Computed values

hexagonal AlTa2C (P63/mmc, #194), vacancy-assisted palladium migration, substituting for Al, as a complex with a vacant Al site by r2SCAN meta-GGA => local magnetic moment on Pd in the transition state 0 Bohr magnetons, defect relaxation volume in the saddle-point configuration 2.3 Å³, shortest Pd-Al interatomic distance at the saddle point 2.43 Å, shortest Pd-Ta interatomic distance at the saddle point 2.63 Å
Mn substituting for Co at the coincidence interface of Si-terminated CoSi2(111) with Si-terminated 3C-SiC(111), one solute atom per 1.10 nm², matched at 9:13 surface cells, rotated by 13.9°, SiC strained by 1.5% and 1.5% by RPBE (remark: not checked against measurements; an idealized interface, with no sites tried inside the SiC) => minimum segregation energy over all sites, relative to a substitutional site in bulk CoSi2 (negative if bound) -0.42 eV
NbN (P-6m2), Ga migration by the vacancy mechanism, on Nb's site, paired with a vacancy of Nb by RPBE on r²SCAN geometries (remark: not checked against measurements) => vacancy–solute binding energy, positive for attraction 0.38 eV
NH2/H-terminated Si(100)-(2×1) (one of each per dimer, all NH2 on the same side of the dimer row), reaction N-H* + ZrCp(NMe2)3 → N-Zr(C5H5)(NMe2)2* + HNMe2 (first ligand exchange), computational cell spanning 1.18 nm^2 by r²SCAN+rVV10 (remark: not checked against measurements) => ΔE_ads of the pre-reaction complex (negative when bound) -0.76 eV, ΔE_rxn (separated reactants → separated products) -0.65 eV, reaction energy ΔE_r before product desorption, referenced to the separated reactants -0.93 eV, ΔE_des (gaseous product) 0.28 eV
Rh(100): SiH2OC(CF3)(CHC(CF3)(O))* -> SiHOC(CF3)(CHC(CF3)(O))* + H* by r²SCAN+rVV10//rev-vdW-DF2 (remark: not checked against measurements) => reaction energy with each species adsorbed separately -1.13 eV
NO on the DMBD-covered Ru(0001) surface (1.3 DMBD nm⁻²), 1.59 nm² cell, dmbd: 2,3-dimethylbutadiene by r²SCAN+rVV10//rev-vdW-DF2 (remark: the same calculation in rev-vdW-DF2 missed its lab check on clean surfaces; the clean surface's cell may differ in width) => adsorption energy difference from the bare surface (positive if weaker) -0.13 eV
amorphous 1:3:2 indium-gallium-zinc oxide, O atom (bonded to 3 Ga; 2.18 Å from the defect) at interstitial H (charge -1; as a hydroxyl; nearest metals Ga at 2.4 Å, Zn at 2.4 Å, In at 2.7 Å, Ga at 3.0 Å and Ga at 3.0 Å) by r2SCAN meta-GGA (remark: such values missed their lab check; a learned potential made the glass; metals trap two of the electrons, and in HSE06 such forms are almost never as stable as charge +1) => C_Q(¹⁷O) 5.00 MHz, EFG asymmetry parameter η 0.45
GaAs, nitrogen interstitial, most stable configuration of each charge state by DD-r²SCAN (remark: the spin is unsure) => relaxation volume at charge +1, Fermi level at the top of the valence band 12.4 Å³, charge-state +1 relaxation volume, Fermi level pinned to the conduction band edge 30.6 Å³, min. slope of formation energy vs. (001) biaxial tensile strain across orientational variants of the defect, q = +1, E_F = VBM -143 meV/%, maximum dE_f/dε over defect orientations for biaxial tensile strain in the (001) plane, q = +1, E_F at the VBM 87 meV/%, dE_f/dε for uniaxial stress ∥ [110] (ε > 0 in tension, q = +1, E_F = E_VBM, min. over orientations) -70 meV/%, maximum strain derivative of the defect formation energy over orientations, uniaxial tension along [110], charge state +1, Fermi level at the VBM 106 meV/%
Hf/Pd(111) (single adatom) by DFT (PBEsol) (remark: the same calculation in r2SCAN+rVV10 missed its lab check on barriers) => minimum activation energy for surface diffusion by hopping 0.126 eV
amorphous SiO2 with 4.1 OH/nm², band of the rock of CH2 bonded to C and N (mixed with the rock of CH3 bonded to C; 2 modes per cell) at the reacting site after the step O-H* + SiMe3(NEt2) → O-SiMe2(NEt2)* + CH4, slab model with a cell area of 1.5 nm² by DFT (PBEsol) (remark: not checked against measurements; one small patch, and a learned potential made the glass; the product may have lower forms) => out-of-plane IR intensity per cell 3.0 km/mol
amorphous-phase As2Se3, reaction As-Se + HF → As-F + H-Se of one molecule with one As-Se bond, one bond selected for low E_TS, r = 2.41 Å, CN(attacked As) = 3 Se, CN(leaving Se) = 2 As, θ(As–Se–As) = 89° by r²SCAN+rVV10 (remark: barely checked against measurements; a learned potential made the glass; probably about 0.2 eV too low, to judge by coupled cluster on molecules) => TS energy (relative to the isolated molecule and bare glass) 0.55 eV, energy barrier relative to the most stable pre-reaction complex at the bond 1.01 eV
a single Mn adatom on Pt(111) under 1.5% of biaxial compression by RPBE (remark: not checked against measurements) => minimum activation energy for surface diffusion by hopping 0.137 eV